When Cu (Fm-3m) is measured, a = 3.615 Å (fcc). Within r2SCAN, Cu (Fm-3m, no. 225) is found to have a cell length a of 3.574 Å.

the aqueous cleavage of the Si-O bond of Si(OH)2(O⁻)-OSiH3 (a cluster model of SiO2 in an alkali) by acid hydrolysis with H3O⁺ (3 additional explicit waters, etchant concentration 1 mol/L, associative mechanism, alternative to the lowest-energy path located) was studied in ωB97M-V/C-PCM//B3LYP-D4 (remark: this method missed its lab check), where its Gibbs free energy barrier at 25 °C (largest rise from the reactants or any preceding minimum) equals 86.7 kJ mol⁻¹.

Within HSE06 on r2SCAN geometries, an O atom (bonded to 3 In and 1 Ga; 2.90 Å from the defect) at an O vacancy holding one H (charge +1; as H on metal; the missing O was bonded to 4 In; nearest metals In at 2.0 Å, In at 2.3 Å, In at 2.5 Å, In at 2.7 Å and In at 3.6 Å) in amorphous In-Ga-Zn oxide (In:Ga:Zn = 2:1:1) (remark: such values missed their lab check; a learned potential made the glass) is found to have an oxygen-17 quadrupolar coupling C_Q of 2.68 MHz.

Within rev-vdW-DF2, Ga_W point defect in suspended monolayer 2H-WS2 (remark: a lower bound, as the guest's own compounds aren't counted; not checked against measurements) is found to have a neutral defect formation energy under W-rich conditions, with μ_Ga referenced to solid Ga of 4.75 eV and a neutral defect formation energy under S-rich conditions, with μ_Ga referenced to solid Ga of 2.26 eV.

the gas-phase reaction Ti(NEtMe)(OMe)3 → Ti(OMe)3 + NEtMe was studied in a collision-limit estimate on r2SCAN-D4//PBE0-D3(BJ) (remark: not checked against measurements), where its log10 of the upper-bound first-order rate constant (s⁻¹) in the high-pressure limit at 200 °C equals -10.8, its log10 of the upper-bound first-order rate constant (s⁻¹) in the high-pressure limit at 300 °C equals -5.2 and its log10 of the upper-bound first-order rate constant (s⁻¹) in the high-pressure limit at 400 °C equals -1.2.

Within HSE06, Ba on Ge's site in diamond-cubic Ge (Fd-3m) is found to have a minimum Ba–Ge interatomic distance in charge state 0 of 2.86 Å, a Δr(Ba) from the lattice site, q = 0 of 1.39 Å, a minimum Ba–Ge interatomic distance in charge state -1 of 3.12 Å, a Δr(Ba) from the lattice site, q = -1 of 1.38 Å, a minimum Ba–Ge interatomic distance in charge state -2 of 3.13 Å and a Δr(Ba) from the lattice site, q = -2 of 1.38 Å.

the Σ31 (7-32)[11-2] symmetric tilt grain boundary in CsCl-type RhAl was studied in r2SCAN + Landauer transport (remark: this method missed its lab check on pure metals' clean boundaries; may not be converged), where its RA product equals 3.67 fΩ m², its ⟨R⟩, average electron reflection probability equals 61.6 % and its Landauer conductance per unit area equals 0.1678 ×10¹⁵ S/m².

the gas-phase dissociative ionization e⁻ + WO2H(OiPr) → W(O)H(OiPr)⁺ + O + 2 e⁻ was studied in B2GP-PLYP-D3(BJ)//ωB97X-D3(BJ) (remark: not checked against measurements), where its reaction threshold energy from thermochemistry at 0 K equals 15.04 eV.

Within r2SCAN+rVV10, Hf0.5Zr0.5O2:Be (Pca2₁, 3.12% cation-site substitution, 1.56% of O sites vacant for charge balance) (no applied stress, Zr16Hf15BeO63 quasirandom supercell (one configuration), homogeneous reversal via polar-spacer layer interchange) (remark: another path to the same state is lower) is found to have a V‡ per cation site of 36.22 Å3 and a theoretical E_g (at the transition state) of 4.39 eV.

Within r2SCAN molecular dynamics, a PKA on the O sublattice of MgO (Fm-3m, no. 225) (PKA coordinated by 6 Mg, 184-atom supercell, 0 K, recoil direction [0.59 -0.85 -1], 46° from the direction to a bonded neighbor, impact parameter 0.8 Å with the Mg atom 3.5 Å ahead, single trajectory, PKA energy 35.7 eV) is found to have an instantaneous KE of the primary recoil (t = 2.71 fs) of 33.69 eV, an instantaneous KE of the primary recoil (t = 3.8 fs) of 31.81 eV, an instantaneous KE of the primary recoil (t = 5.48 fs) of 28.23 eV, an instantaneous KE of the primary recoil (t = 8.47 fs) of 22.45 eV, an instantaneous KE of the primary recoil (t = 12.52 fs) of 17.07 eV and an instantaneous KE of the primary recoil (t = 18.33 fs) of 6.28 eV.

wz-Zn0.67Mg0.33O with Y and compensating vacancies on 12.5% and 6.25% of the cation lattice sites, respectively (fully relaxed, single Zn23Mg16Y6O48 SQS, single domain) was studied in PBEsol (remark: not checked against measurements), where its elastic constant C11 equals 147 GPa, its elastic constant C12 equals 92 GPa, its elastic constant C13 equals 79 GPa, its elastic constant C33 equals 137 GPa and its elastic constant C44 equals 37 GPa.

a self-trapped-hole peroxide center with net charge +2 in amorphous In-Ga mixed oxide ([In]:[Ga] = 1:1) (on atoms within a few Å of an O site at the VBM, initially bonded to Ga (1.85 Å), In (2.02 Å) and In (2.22 Å)) was studied in r2SCAN (remark: a learned potential made the glass; not checked against measurements, and a related check on crystals missed; a single hole may be bound too weakly; one site in one model; the holes would rather be in the valence band), where its effective U parameter (correlation energy) equals -0.65 eV.

Within HSE06, V_O near the interface of m-HfO2 (001) over amorphous SiO2 (z = 0.6 Å into a-SiO2 (z = 0 at interface 2), bonding neighbors: 1 Hf, 1 Si) (remark: one site in one model; shallow levels aren't counted) is found to have a favoured charge state with the Fermi level at the valence band edge of monoclinic HfO2 of 2 e and a stable charge with the Fermi level at the CBM of monoclinic HfO2 of -1 e.

An H atom (neighbours Zn at 1.59 Å (which has 3 O), Zn at 2.02 Å (4 O); nearest O at 2.65 and 2.66 Å) at interstitial H (charge -1; as H on metal; nearest metals Zn at 1.6 Å, Zn at 2.0 Å, In at 2.7 Å, Ga at 2.8 Å and Zn at 3.1 Å) in a-InGaZnO4 (cooling rate 270 K/ps) was studied in HSE06 on r2SCAN geometries (remark: such values missed their lab check, which had only other elements; a learned potential made the glass; usually not the lowest form at this charge; includes a lasting rearrangement of the glass), where its ²H C_Q equals 0.056 MHz and its quadrupole asymmetry parameter η equals 0.28.

CHNH* → CH* + NH* on Si-terminated PtSi(011) (b < a < c) was studied in optB88-vdW//rev-vdW-DF2 (remark: the same calculation in rev-vdW-DF2 missed its lab check), where its barrier height from the adsorbed reactant to the transition state equals 1.99 eV.

Within r2SCAN ΔSCF on r2SCAN+rVV10 geometries, a Si atom (bonded to 4 Cl) of intact adsorbed SiCl4 on clean α-Al2O3(0001) slab (coverage 0.73 × 10¹⁴ cm⁻²) (remark: its lab check passed, but had no case like this; at best metastable, as a reacted form is lower) is found to have a Si 2p3/2 binding energy (referenced to the vacuum level of the adsorbate-free surface, calibrated to one measured line) of 109.88 eV.

H⁺ elimination from C2HF5⁺ in vacuum to yield C2F5 (parent molecule: pentafluoroethane) was studied in ωB97M-V//ωB97X-D3(BJ) (remark: not checked against measurements), where its 0 K dissociation energy equals 5.94 eV.

Within optB88-vdW//rev-vdW-DF2, the reaction Mo(N(CH3)2)2* + O* → Mo(CH3NCH2)(N(CH3)2)* + OH* on Mo(110) (remark: the same calculation in rev-vdW-DF2 missed its lab check) is found to have an energy barrier measured from the isolated adsorbed reactants of 1.65 eV.

anatase-type TiO2 with Ti-site co-doping by 1 Al and 1 V per 8 formula units (most stable arrangement identified, cell fully relaxed at 0 GPa) was studied in r2SCAN+rVV10 (remark: this method missed its lab check; these methods wrongly put other TiO2 phases below rutile), where its E_rel (rutile reference) equals 31.0 meV per formula unit.

An O atom (in H2O, which has no bond to the surface; bonded to 2 H; donating an H bond to Cl) of reacted H2O2 (split into H2O (with no bond to the surface) and O (on Si)) on Cl-covered Si(100)-p(2×1) with all dimers doubly occupied (one Cl per dimer Si) (coverage 0.85 × 10¹⁴ cm⁻²) was studied in PBEsol ΔSCF on r2SCAN+rVV10 geometries (remark: not checked against measurements; other products may be lower), where its O 1s core-level shift (CLS) referenced to the O with H and O as bonded neighbors in isolated gas-phase H2O2 equals -2.99 eV.

Within r2SCAN+rVV10, a polar o-phase (Pca21) ZrO2 (111) film with 5 layers of metal ions and vacuum on both sides (P ∥ c, 2 H2O(ads) per face, 46 Å² cell) (remark: not checked against measurements; it may have no barrier to the lower form; sensitive to the arrangement of H; only metastable; the k-mesh can miss a band edge) is found to have an electron affinity E_vac − E_C (bulk E_C, surface with positive bound polarization charge) of 2.14 eV and a χ (bulk CBM, P⁻ surface) of 3.42 eV.

Within rev-vdW-DF2//r2SCAN+rVV10, the reaction O-[C3H9Si]* + Ru(EtCp)2 → O-Ru(EtCp)* + [C3H9Si]EtCp (Ru(EtCp)2 = bis(ethylcyclopentadienyl)ruthenium) at a full inhibitor layer of (dimethylamino)trimethylsilane (bound by SiMe3(NMe2) + H* → SiC3H9* + C2H7N; 2.8 per nm²), less one molecule per cell, on a-SiO2 with a surface OH coverage of 4.1 per nm² (slab cell with a surface area of 1.45 nm²) (remark: not checked against measurements; one patch of a glass that a learned potential made; the slab has a lower form) is found to have a reaction energy with the products still adsorbed, referenced to the separated reactants of 2.85 eV.

Within r2SCAN+rVV10, a single Cu adatom on suspended graphene with a tetravacancy made by removing one C atom and its three neighbours, each of its 6 edge atoms terminated by one H (remark: not checked against measurements) is found to have an activation energy for penetration of the sheet from the site where it lands of 0.99 eV.

The reaction Al* + 3 F* + 2 pyridine(g) → AlF3(py)2(g) (py = pyridine) at the added Al atom (originally bonded to 5 F) on α-AlF3(01-12) with one extra AlF3 formula unit (A = 1.92 nm² per surface cell) was studied in r2SCAN+rVV10 (remark: not checked against measurements), where its energy of the overall reaction per atom removed equals 0.61 eV.

the gas-phase proton-transfer reaction WCl6 + HI → WCl5I + HCl was studied in transition-state theory with Eckart tunneling on CCSD(T)//ωB97X-D3(BJ) (remark: the same calculation in ωB97M-V missed its lab check on rates; its basis overbinds saddles with such heavy atoms, so the barrier is probably too low), where its log10(k_∞/cm³ molecule⁻¹ s⁻¹) at 100 °C equals -28.7, its log10(k_∞/cm³ molecule⁻¹ s⁻¹) at 200 °C equals -25.2, its log10(k_∞/cm³ molecule⁻¹ s⁻¹) at 300 °C equals -22.9 and its log10(k_∞/cm³ molecule⁻¹ s⁻¹) at 400 °C equals -21.2.

Within rev-vdW-DF2, an adlayer of atomic Cl on Si-terminated HfSi(210) (axes b < c < a) (1.07 nm² cell) is found to have a work function of the adsorbate-covered surface at 7.5 per nm² of 5.48 eV and a mean net charge per adsorbate from Bader analysis, coverage 7.5 per nm² of -0.61 e.

The reaction Hf(OCH3)* + 3 F* → Hf vacancy + HfF3(OCH3)(g) at a top Hf atom (originally bonded to 5 F and 1 O) on F-covered amorphous HfO2 (6.7 F atoms/nm²) (A = 1.19 nm² per surface cell) was studied in RPBE//r2SCAN+rVV10 (remark: not checked against measurements; one patch of a glass that a learned potential made; the surface is metastable, as it has a lower form), where its E_des(etch product) equals 1.63 eV.

Within ωB97X-D3(BJ), gaseous SiH3(OEt)⁺ (doublet, cation of: ethoxysilane) is found to have a ZPE of 2.551 eV.

Zn-Hf co-doped wurtzite AlN with 4.17% Zn and 4.17% Hf on the cation sites (fully relaxed, single Al44Zn2Hf2N48 SQS, single domain) was studied in r2SCAN+rVV10 (remark: not checked against measurements), where its elastic constant C11 equals 384 GPa, its elastic constant C12 equals 142 GPa, its elastic constant C13 equals 114 GPa, its elastic constant C33 equals 353 GPa and its elastic constant C44 equals 114 GPa.

an isolated neutral Lu–Pt atom pair (spin treatment: unrestricted, state: lowest found) was studied in scalar-relativistic r2SCAN, where its ⟨S²⟩ value at R = 1.6 Å equals 0.76, its ⟨S²⟩ value at R = 1.8 Å equals 0.76 and its ⟨S²⟩ value at R = 2 Å equals 0.76.

A Ta-on-Si antisite in Ta2Si (I4/mcm, no. 140) was studied in PBEsol + dilute-defect thermodynamics with r2SCAN vibrations (remark: not checked against measurements), where its log10 c_eq (per lattice site) at 400 °C, stoichiometric composition equals -22.4, its log₁₀ of the thermal-equilibrium defect concentration per lattice site at 400 °C for an 0.2 at.% Si excess equals -37.2 and its log₁₀ of the thermal-equilibrium defect concentration per lattice site at 400 °C for an 0.2 at.% Ta excess equals -2.7.

the gas-phase reaction MoOCl4 → MoOCl3 + Cl was studied in ωB97M(2)//PBE0-D3(BJ), where its bond-breaking enthalpy at 298 K equals 202.8 kJ mol⁻¹.